## thermal ALD of Rh on Rh(211) using Rh(C2H4)2(acac) and N2H4, doses: 10 Pa for 2 s then 100 Pa for 10 s, with 5 s purges, acac: acetylacetonate
a mean-field microkinetic model on optB88-vdW//rev-vdW-DF2 (worse than guessing on published processes) results
remark: this model missed its lab check; every site acts as a step edge in the model; the model has no sink for the precursor's carbon, so any that stays limits growth; no sign that the precursor is stable; the window has gaps
maximum ALD window temperature in a 50–400 °C scan: 400 °C

## thermal atomic layer deposition of molybdenum on Mo(110) with molybdenum acetylacetonate (Mo(acac)3) followed by O2 and then NH3, doses: 10 Pa for 2 s then 100 Pa for 10 s then 100 Pa for 10 s, with 5 s purges, acac: acetylacetonate
a mean-field microkinetic model on RPBE//rev-vdW-DF2 (worse than guessing on published processes) results
remark: this model missed its lab check; the precursor already loosens a ligand as it lands; the model has no sink for the precursor's carbon, so any that stays limits growth; no sign that the precursor is stable; saturation is unsure, as dense layers rebuild the surface
maximum ALD window temperature in a 50–400 °C scan: 400 °C

## thermal ALD of Ir on Ir(211) using sequential exposures to Ir(acac)(CO)2, O2 and H2, doses: 10 Pa for 2 s then 100 Pa for 10 s then 100 Pa for 10 s, with 5 s purges, acac: acetylacetonate
a mean-field microkinetic model on RPBE//rev-vdW-DF2 (worse than guessing on published processes) results
remark: this model missed its lab check; every site acts as a step edge in the model; the precursor already loosens a ligand as it lands; the model has no sink for the precursor's carbon, so any that stays limits growth; no sign that the precursor is stable; near this end, etching may be this functional's error
maximum ALD window temperature in a 50–400 °C scan: 175 °C

## Ru(CH2CHCHCH2)(PhEt)/purge/O3/purge sequence for thermal Ru ALD on Ru(0001), doses: 10 Pa for 2 s then 100 Pa for 10 s, with 5 s purges, PhEt: ethylbenzene
a mean-field microkinetic model on RPBE//rev-vdW-DF2 (worse than guessing on published processes) results
remark: this model missed its lab check; the precursor already loosens a ligand as it lands; the model has no sink for the precursor's carbon, so any that stays limits growth; no sign that the precursor is stable
maximum ALD window temperature in a 50–400 °C scan: 400 °C